Simulation summary

* orthorhombic Al1 Ga3 N2 P2 (Amm2), neutral aluminum-on-gallium antisite (Al$_{Ga}$) (site 2 of 2), 32-atom host supercell, chemical potentials taken from the elemental phases: MS1 (remark: doubtful: it includes the strain energy of another functional's geometry) energy of formation -1.28 eV
* tetragonal La5 Zn3 (P4/mmm), neutral interstitial hydrogen (H$_{i}$), Zn-rich limit, 32-atom supercell: DFT-r2SCAN energy of formation -1.00 eV
* IrO3 (R-3c), neutral Ir vacancy, 32-atom cell, O-rich: DFT (LDA) (remark: doubtful: it includes the strain energy of another functional's geometry) energy of formation 3.57 eV
* FePtPdNi (I-4m2), neutral Pt-on-Pd antisite, 32-atom cell, from the pure elements: r2SCAN+rVV10 (remark: doubtful: it includes the strain energy of another functional's geometry) energy of formation -0.37 eV
* In4AlN5 (Cm), neutral N vacancy (site 1 of 5), 30-atom cell, from the pure elements: r2SCAN+D3(BJ)-ATM energy of formation 2.52 eV
* rhombohedral Ca2 Pt3 Rh1 (R$\bar{3}$m), neutral rhodium vacancy (V$_{Rh}$), 24-atom host supercell, chemical potentials taken from the elemental phases: SOGGA (remark: doubtful: it includes the strain energy of another functional's geometry) energy of formation 1.62 eV
* rhombohedral Ge1 In2 Mg1 O6 (R3), neutral magnesium vacancy (V$_{Mg}$), 40-atom host supercell, chemical potentials taken from the elemental phases: DFT-PBEsol energy of formation 8.72 eV
* Hf2 Se6 Ta1, neutral tantalum-on-hafnium antisite (Ta$_{Hf}$) in a sheet, 36-atom host supercell, chemical potentials taken from the elemental phases: MACE-MPA-0 (machine-learned potential) energy of formation 1.78 eV
* monoclinic C$_{6}$NH$_{6}$Br$_{3}$ (P2$_{1}$/m), neutral hydrogen vacancy (V$_{H}$) (site 3 of 5), 32-atom host supercell, chemical potentials taken from the elemental phases: r2SCAN+D3(BJ) energy of formation 2.70 eV
* tetragonal Cu1 Ge4 Ni3 Y2 (P$\bar{4}$m2), neutral germanium vacancy (V$_{Ge}$) (site 1 of 3), 30-atom host supercell, chemical potentials taken from the elemental phases: DFT-PBEsol energy of formation 1.92 eV
* trigonal Bi1 Ca1 Cu1 (P31m), neutral bismuth-on-calcium antisite (Bi$_{Ca}$), 27-atom host supercell, chemical potentials taken from the elemental phases: rev-vdW-DF2 (remark: doubtful: it includes the strain energy of another functional's geometry) energy of formation 2.94 eV
* Ag5Al (Cmmm), neutral Ag vacancy (site 3 of 3), 36-atom cell, Ag-rich: DFT-r2SCAN energy of formation 0.81 eV
* monoclinic Al7 As2 P5 (Cm), neutral phosphorus-on-aluminum antisite (P$_{Al}$) (site 2 of 7), 42-atom host supercell, chemical potentials taken from the elemental phases: DFT-r2SCAN energy of formation 3.28 eV
* tetragonal O4 Sr2 Ta1 (I4/mmm), neutral oxygen vacancy (V$_{O}$) (next to 1 Ta), 35-atom host supercell, chemical potentials taken from the elemental phases: DFT-r2SCAN (remark: doubtful: it includes the strain energy of another functional's geometry) energy of formation 6.05 eV
* RbKAuSb (P21/m), neutral Rb vacancy, 32-atom cell, from the pure elements: r2SCAN+D4 energy of formation 1.58 eV
* trigonal Au1 Cu3 Sn4 (P$\bar{3}$m1), neutral tin vacancy (V$_{Sn}$) (site 2 of 4), 48-atom host supercell, chemical potentials taken from the elemental phases: DFT-PBEsol energy of formation 1.86 eV
* orthorhombic C1 Ge5 Si6 (C222), neutral germanium self-interstitial (Ge$_{i}$), 24-atom host supercell, chemical potentials taken from the elemental phases: mBEEF (remark: doubtful: it includes the strain energy of another functional's geometry) energy of formation 3.48 eV
* SnGe3 (C2), neutral Ge vacancy (site 5 of 5), 36-atom cell, Sn-rich: DFT-HSE06 (remark: doubtful: it includes the strain energy of another functional's geometry) energy of formation 2.56 eV
* monoclinic Mg1 Nb2 O8 Zr1 (C2), neutral oxygen vacancy (V$_{O}$) (site 2 of 4), 24-atom host supercell, chemical potentials taken from the elemental phases: DFT-PBEsol energy of formation 5.33 eV
* rhombohedral Hf6 N1 O1 (R$\bar{3}$), neutral nitrogen vacancy (V$_{N}$), 32-atom host supercell, chemical potentials taken from the elemental phases: OFR2 (remark: doubtful: it includes the strain energy of another functional's geometry) energy of formation 4.21 eV
* Nb3W5 (Im-3m), neutral H interstitial, 32-atom cell, Nb-rich: PET-OMAD-S (machine-learned potential) energy of formation 0.13 eV
* tetragonal Au1 Mo1 Ti2 (P4/mmm), neutral gold vacancy (V$_{Au}$), 32-atom host supercell, chemical potentials taken from the elemental phases: DFT-HSE06 (remark: doubtful: it includes the strain energy of another functional's geometry) energy of formation 2.43 eV
* tetragonal Ga3 La2 Rh4 Zn1 (P$\bar{4}$m2), neutral rhodium vacancy (V$_{Rh}$) (site 2 of 3), 30-atom host supercell, chemical potentials taken from the elemental phases: DFT-HSE06 (remark: doubtful: it includes the strain energy of another functional's geometry) energy of formation 2.28 eV
* tetragonal Mg2 Sc1 Sn1 (P4/mmm), neutral tin vacancy (V$_{Sn}$), 32-atom host supercell, chemical potentials taken from the elemental phases: DFT-r2SCAN energy of formation 3.19 eV